Mo on free-standing pristine 1L 1H-WSe₂ under +4% biaxial strain (tensile)
functional: RPBE on r²SCAN+rVV10 geometries
remark: not checked against measurements; may not be converged; a trap on the path costs more to leave; assumes that the spin changes freely
barrier to pass through the sheet from where it lands: 0.13 eV

single Ir atom on freestanding monolayer 1H-MoSe₂ with a V_Mo defect
functional: HSE06+rVV10 on r²SCAN+rVV10 geometries
remark: not checked against measurements; a trap on the path costs more to leave; leaving the opening costs more
barrier to pass through the sheet from where it lands: 0.21 eV

one Co atom on free-standing monolayer 1T-HfSe2 with two Se vacancies, one in each face and as close as they can be
functional: rev-vdW-DF2 on r²SCAN+rVV10 geometries
remark: not checked against measurements; the empty opening is metastable; leaving the opening costs more
barrier to pass through the sheet from where it lands: 1.29 eV

Ag adatom on freestanding pristine h-BN monolayer, biaxially stretched by 2%
functional: RPBE on r²SCAN+rVV10 geometries
remark: not checked against measurements
barrier to pass through the sheet from where it lands: 8.77 eV

Cs atom adsorbed on free-standing defective graphene with a tetravacancy, one C and its first-neighbour shell being absent
functional: HSE06+rVV10 on r²SCAN+rVV10 geometries
remark: not checked against measurements
barrier to pass through the sheet from where it lands: 6.75 eV

one Na atom on suspended single-layer 1H-MoS₂ with a vacancy cluster of one Mo plus its six nearest-neighbour S atoms
functional: RPBE on r²SCAN+rVV10 geometries
remark: not checked against measurements; the empty opening is metastable; leaving the opening costs more
barrier to pass through the sheet from where it lands: 0.55 eV

one copper atom on a suspended hexagonal BN single layer containing a double vacancy
functional: r²SCAN+rVV10
remark: not checked against measurements; the atom falls into the opening, which then holds it; leaving the opening costs more
barrier to pass through the sheet from where it lands: 0.00 eV

single Na atom on freestanding 1T-SnS₂ monolayer with two S vacancies at nearest sites on opposite faces
functional: r²SCAN+rVV10
remark: not checked against measurements
barrier to pass through the sheet from where it lands: 1.48 eV